First-principles data

Al(hfac)I adsorbed on Al-terminated θ-CuAl2(001), hfac: hexafluoroacetylacetonate by r2SCAN+rVV10//rev-vdW-DF2 (remark: the same calculation in rev-vdW-DF2 missed its lab check) → formation energy (against Al(s), HI(g), H2O(g), CH4(g), HF(g) and H2(g)) 5.19 eV
c-C(CH$_3$)CH$_2$CHCHCHCH/Mo(110) by RPBE//rev-vdW-DF2 (remark: the same calculation in rev-vdW-DF2 missed its lab check) → formation energy referenced to gas-phase CH$_4$ and H$_2$ 7.27 eV
CH adsorbed on Ni-terminated δ-Ni2Si(100) (axes b < a < c) by optB88-vdW//rev-vdW-DF2 (remark: the same calculation in rev-vdW-DF2 missed its lab check) → formation energy referenced to gas-phase CH$_4$ and H$_2$ 1.56 eV
Ru(cyclo[CH2CHCHCHCHCH])(PhEt) adsorbed on Ru(10-15), PhEt: ethylbenzene by r2SCAN+rVV10//rev-vdW-DF2 (remark: the same calculation in rev-vdW-DF2 missed its lab check; some starts fell apart, so it may be short-lived) → formation energy (reference species: Ru(s), CH$_4$(g), H$_2$(g)) 10.69 eV
SiF$_2$N(CH$_3$)$_2$ adsorbed on the Si-terminated TaSi$_2$(10$\bar{1}$2) surface by rev-vdW-DF2 (remark: this method missed its lab check) → formation energy against CH$_4$(g), NH$_3$(g), SiH$_4$(g), HF(g) and H$_2$(g) -2.73 eV
Mo(HF)(NH)F$_4$/β-Mo$_2$N(001) (mixed Mo/N termination) by RPBE//rev-vdW-DF2 (remark: the same calculation in rev-vdW-DF2 missed its lab check; a bond is so stretched that an adsorbate may be little more than its pieces; some starts fell apart, so it may be short-lived) → energy of formation from Mo(s), HF(g), NH$_3$(g) and H$_2$(g) -2.43 eV
CH$_3$C(O)CHC(CH$_2$)O adsorbed on the Al/Sc-terminated Al$_3$Sc(111) surface by rev-vdW-DF2 (remark: this method missed its lab check) → ΔE$_{form}$ with CH$_4$, H$_2$O and H$_2$ gases as the energy reference 3.27 eV
c-C(CCH)CCCHCH/Ir(211) by rev-vdW-DF2 (remark: this method missed its lab check) → formation energy referenced to gas-phase CH$_4$ and H$_2$ 7.52 eV
CH$_2$C adsorbed on the NiSi (010) facet terminated by nickel and silicon (b axis shortest, c axis longest) by optB88-vdW//rev-vdW-DF2 (remark: the same calculation in rev-vdW-DF2 missed its lab check) → formation energy referenced to gas-phase CH$_4$ and H$_2$ 1.71 eV
CCHCHC(CH)CHC(ads) on Rh(111) by optB88-vdW//rev-vdW-DF2 (remark: the same calculation in rev-vdW-DF2 missed its lab check) → formation energy referenced to gas-phase CH$_4$ and H$_2$ 7.26 eV
cyclic fragment cyclo[CH(SiH$_2$)CHCHCHCH] on Ru/Si-terminated RuSi(110) with CsCl-type structure by RPBE//rev-vdW-DF2 (remark: the same calculation in rev-vdW-DF2 missed its lab check) → ΔE$_{form}$ with SiH$_4$, CH$_4$ and H$_2$ gases as the energy reference 5.99 eV
V_O near the a-Al$_2$O$_3$/a-In$_3$GaZn$_2$O$_8$ interface, 5.4 Å deep in a-In$_3$GaZn$_2$O$_8$ from interface 1, bonded to 3 In and 1 Zn, for E$_F$ at the valence band edge of a-In$_3$GaZn$_2$O$_8$ and O$_2$ molecules as the reservoir by r2SCAN meta-GGA (remark: one site in one model; a charge may be bound only by the small cell; not checked against measurements) → ΔE$_f$, charge state +1 2.17 eV
TaNF$_3$_ad on N-term. ε-TaN(10$\bar{1}$1) by rev-vdW-DF2 (remark: this method missed its lab check) → energy of formation from Ta(s), HF(g), NH$_3$(g) and H$_2$(g) -7.17 eV
oxygen interstitial (O_i) in amorphous In-Ga oxide with In:Ga = 1:1, where the defect of charge 0 is a peroxide species, first O coordinated to Ga at 1.91 Å and In at 2.34 Å, second to In at 2.13 and 2.28 Å, E$_F$ at the bottom of the conduction band, with respect to 1/2 O$_2$ by HSE06 (relaxed in HSE06) (remark: a learned potential made the glass; not checked against measurements, and a related check on crystals missed; one site in one model; includes a lasting rearrangement of the glass) → ΔE$_f$ (charge 0) 0.99 eV, ΔE$_f$ (charge -1) 0.00 eV, ΔE$_f$ (charge -2) -1.48 eV
a Ga vacancy near the interface of Al2O3 on GaN(0001), 1.6 Å into the GaN from interface 2, the N face, (000-1), of GaN against Al2O3, at a site bonded to 4 N, Fermi level at the VBM of GaN, against α-Ga by HISS (remark: one site in one model; the defect moves or rebonds away from this site; a hybrid's energy for a metal is a doubtful reference; not checked against measurements) → ΔE$_f$, charge state +3 2.86 eV, ΔE$_f$, charge state +2 4.16 eV, ΔE$_f$, charge state +1 6.56 eV
Al(acac)(CH$_3$) adsorbed on Al/Rh-terminated RhAl(110), acac: acetylacetonate by r2SCAN+rVV10//rev-vdW-DF2 (remark: the same calculation in rev-vdW-DF2 missed its lab check) → energy of formation from Al(s), CH$_4$(g), H$_2$O(g) and H$_2$(g) 2.60 eV
a-InGaZnO$_4$ (cooled at 270 K/ps) with interstitial F, at a site where it rests at charge -1 as a fluoride ion, with F bonded to Zn at 2.05 Å, Ga at 2.16 Å, In at 2.25 Å, Fermi level at the conduction band minimum, against ½F2 by DD-PBE0 (remark: a learned potential made the glass; not checked against measurements; one site in one model) → ΔE$_f$ (charge -1) -4.28 eV
Ir(CH3NC(CH2)NCH3)(CO)2 adsorbed on Si-terminated IrSi(011) (axes b < a < c) by optB88-vdW//rev-vdW-DF2 (remark: the same calculation in rev-vdW-DF2 missed its lab check) → energy of formation from Ir(s), CH$_4$(g), NH$_3$(g), H$_2$O(g) and H$_2$(g) 5.80 eV
TiCp(NH)Cl adsorbed on N/Ti-terminated TiN(100) by r2SCAN+rVV10//rev-vdW-DF2 (remark: the same calculation in rev-vdW-DF2 missed its lab check) → energy of formation from Ti(s), CH$_4$(g), HCl(g), NH$_3$(g) and H$_2$(g) 1.26 eV
AlF2 adsorbed on Al/Ir-terminated IrAl(110) by RPBE//rev-vdW-DF2 (remark: the same calculation in rev-vdW-DF2 missed its lab check) → formation energy (reference species: Al(s), HF(g), H$_2$(g)) -4.02 eV
CH$_3$C(CH$_3$)OH(ads) on Cu(111) by rev-vdW-DF2 (remark: this method missed its lab check) → ΔE$_{form}$ with CH$_4$, H$_2$O and H$_2$ gases as the energy reference 2.76 eV
SiH2I adsorbed on Si-terminated C54-TiSi2(111) by optB88-vdW//rev-vdW-DF2 (remark: the same calculation in rev-vdW-DF2 missed its lab check) → ΔE$_{form}$ with SiH$_4$, HI and H$_2$ gases as the energy reference -1.46 eV
Cl occupying the oxygen site in amorphous 2:3:1 In-Ga-Zn oxide, relative to half a molecule each of Cl$_2$ and O$_2$, electron chemical potential at the CBM, O site with original nearest neighbours Ga at 1.85, 2.02 Å and In at 2.09 Å by HSE06 (relaxed in HSE06) (remark: a learned potential made the glass; not checked against measurements; one site in one model) → ΔE$_f$ (charge +1) 1.41 eV, ΔE$_f$ (charge -1) 3.74 eV
cyclo[C(CH3)CH2CH2CH2CH2] adsorbed on Si-terminated ZrSi2(021) (axes c < a < b) by optB88-vdW//rev-vdW-DF2 (remark: the same calculation in rev-vdW-DF2 missed its lab check) → formation energy referenced to gas-phase CH$_4$ and H$_2$ 3.58 eV